Calculated properties

Formula & Symmetry & System & Method & Remark & Electron effective mass [electron masses] \\
\hline
cubic CsPbBr$_{3}$ & #221 & +1% uniaxial strain along [110] & LDA & doubtful: the result may have an error that comes from the set-up or the analysis & 0.18 \\